crystal  space group  case  theory  remark  result
BSG oxide with a 4:15 B-to-Si atomic ratio (simulation cell Si₃₀B₈O₇₂)  -  one H2 molecule, transition state at the bottleneck of one cell, in a ring of 6 Si, 2 B and 8 O atoms, centered 2.05 Å from the nearest atom of the unperturbed glass, shortest contact H–O 2.11 Å  r2SCAN+rVV10  the glass is a bond-switching model  harmonic wavenumber of the guest with the glass held still (highest mode) 4470 cm-1; harmonic wavenumber of the guest with the glass held still (2nd highest mode) 770 cm-1; harmonic wavenumber of the guest with the glass held still (3rd highest mode) 400 cm-1; harmonic wavenumber of the guest with the glass held still (4th highest mode) 330 cm-1; harmonic wavenumber of the guest with the glass held still (5th highest mode) 190 cm-1
a-Si₃N₄ surface bearing 4.3 NH₂ groups and 4.3 NH groups per nm²  -  (cyclopentadienyl)tris(dimethylamido)hafnium adsorbed on a full inhibitor layer of butylamine (bound by BuNH2 → C4H11N*; 1.7 per nm²), less one molecule per cell,, 1.16 nm² supercell  transition-state theory on r2SCAN+rVV10  not checked against measurements; one patch of a glass that a learned potential made; the slab has a lower form; with estimated vibrations  Arrhenius activation energy of molecular desorption (250 °C) 1.06 eV; log10 of the prefactor of molecular desorption in s⁻¹ (250 °C) 19.1; log10 of the rate constant of molecular desorption in s⁻¹ (150 °C) 6.5; log10 of the rate constant of molecular desorption in s⁻¹ (250 °C) 8.9; log10 of the rate constant of molecular desorption in s⁻¹ (350 °C) 10.5
BuSH adsorbed on Ru(0001), with a full layer of H in fcc hollows  -  molecular adsorption, coverage 0.99 nm⁻²  r2SCAN+rVV10  -  net Bader charge on the adsorbate 0.07 e; work function change on adsorption -0.54 eV
amorphous phase of In-Ga-Zn-O with 10:1:1 cation stoichiometry  -  In atom (bonded to 6 O; to 5 O without the defect; 1.65 Å from the defect) at an O vacancy (charge +2; the missing O was bonded to 3 In; nearest metals In at 1.7 Å, In at 2.3 Å, In at 2.4 Å, In at 3.1 Å and In at 3.3 Å)  LAK on r2SCAN geometries  such values missed their lab check, which had only other elements; a learned potential made the glass; includes a lasting rearrangement of the glass  quadrupole coupling C_Q of ¹¹⁵In 261 MHz
wurtzite Al₀.₇₅Sc₀.₂₅N alloyed with Lu at 4.17% of the cation sites  -  unstressed, one Al₃₄Sc₁₂Lu₂N₄₈ SQS, +P to −P along the lowest unconstrained path located, 48 f.u. switched  PBEsol  not checked against measurements  switching barrier 67.6 meV per formula unit
amorphous SiO₂ film surface carrying 4.1 fluorine atoms per nm²  -  ligand transfer F* + HCl → Cl* + HF, which hands Cl to a top Si atom (originally bonded to 3 O and 1 F), 1.45 nm² surface cell  transition-state theory on HSE06-D3(BJ)//r2SCAN+rVV10  r2SCAN+rVV10 missed its lab check on barriers; one patch of a glass that a learned potential made  log10 of the rate of crossing the barrier in s⁻¹ (from the gas at 1 Torr, per free site, 150 °C) -16.8; log10 of the rate of crossing the barrier in s⁻¹ (from the gas at 1 Torr, per free site, 250 °C) -13.0; log10 of the rate of crossing the barrier in s⁻¹ (from the gas at 1 Torr, per free site, 350 °C) -10.5; log10 of the rate constant of crossing the barrier in s⁻¹ (from the adsorbed state, 150 °C) -10.8; log10 of the rate constant of crossing the barrier in s⁻¹ (from the adsorbed state, 250 °C) -6.5; log10 of the rate constant of crossing the barrier in s⁻¹ (from the adsorbed state, 350 °C) -3.6
Al₂La  Fd3̄m  -  RPBE + defect scattering theory  not checked against measurements; this defect holds the excess only below a site fraction of about 3e-05 at 400 °C  residual resistivity per at.% of excess Al (dilute limit, with La vacancy as the compensating defect) 48.4 μΩ cm
Σ13 (510)[001] STGB of CsCl-type IrAl  -  -  r2SCAN  -  radius of the largest interstitial hole, to the nearest nucleus 2.28 Å